| Crystal | Space group | Case | Theory | Computed band-gap energy [eV] |
|---|---|---|---|---|
| Cu2HgSnSTe3 | Cm | at 3 GPa | SG4 | 0.0 |